Simulation summary

- Ti2CoRu2IrAl2 (R3m): DFT (PBEsol) bulk modulus 232 GPa
- zinc-blende ScP, bands: hse06, direction: fastest, kelvin: 300, field: 100, length: 50: ensemble Monte Carlo (on r2SCAN's valleys corrected by HSE06) electron drift velocity at 100 kV/cm 0.28 10⁷ cm/s, electron ⟨E⟩ at 100 kV/cm 0.044 eV, transient electron drift velocity averaged over the initial 50 nm at 100 kV/cm 0.27 10⁷ cm/s, electron drift mobility in the field direction from Monte Carlo simulation 37 cm² V⁻¹ s⁻¹
- Mg2HfIr2Au (P4/mmm): r2SCAN meta-GGA resistivity ρ at 300 K 8.9 micro-ohm cm
- Bi2O3 (P-421c), (001) surface: r2SCAN meta-GGA surface energy σ 0.39 J m-2
- Mg4Be16Se17S3 (P-4m2), (101) surface: r2SCAN+rVV10 surface energy σ 0.76 J m-2
- monoclinic Li<sub>2</sub>TiWN<sub>4</sub> (No. 7): r2SCAN meta-GGA theoretical density 5.14 g/cc, cohesive energy of the solid 5.45 eV atom⁻¹
- trigonal La<sub>2</sub>YGa<sub>3</sub>O<sub>9</sub> (No. 158): r2SCAN meta-GGA ε<sub>∞</sub> 4.51, lowest zone-center optical phonon frequency -14 cm⁻¹, highest Γ-point phonon frequency including LO–TO splitting 721 cm⁻¹
- hexagonal Ba<sub>3</sub>MgTe<sub>2</sub>S<sub>3</sub> (No. 176): r2SCAN+rVV10 bulk modulus 31 GPa
- hexagonal Ba<sub>2</sub>FeScO<sub>6</sub> (No. 186): r2SCAN+U modulus of rigidity (G) 65 GPa, modulus of elasticity in tension 163 GPa
- tetragonal ordered Mg<sub>0.75</sub>Cd<sub>0.25</sub>Po (No. 121): r2SCAN+rVV10 theoretical density 5.78 g/cc, signed distance to the hull of all other phases (positive above) 3 meV per atom, cohesive energy of the solid 2.69 eV atom⁻¹
- tetragonal TiGa<sub>3</sub> (No. 139): r2SCAN, from the Fermi surface mean plasma energy ħω_p 4.28 eV
- tetragonal Gd<sub>4</sub>W<sub>4</sub>SiO<sub>20</sub> (No. 88): r2SCAN meta-GGA frequency of the lowest-lying optical mode 48 cm⁻¹
- monoclinic TiTe<sub>3</sub>(10-2) surface (No. 11): r2SCAN+rVV10 surface energy σ 0.26 J m-2
- V2NiSi (P42/mmc): r2SCAN meta-GGA largest atomic magnetic moment 0.57 Bohr magnetons, saturation magnetisation μ_0M_s 0.07 T, absolute value of the spin polarization at E<sub>F</sub> 0.00 %, E(lowest non-FM order) − E(FM) -7 meV per magnetic atom
- monoclinic AgCdInS<sub>3</sub>(010) surface (No. 8): r2SCAN+rVV10 surface energy σ 0.53 J m-2
- tetragonal Ca<sub>4</sub>Tb<sub>2</sub>Pb<sub>2</sub>CO (No. 123): r2SCAN, with independent particles Im(ñ) of the film at 365 nm 2.32, optical constant n of the film at a wavelength of 365 nm 3.05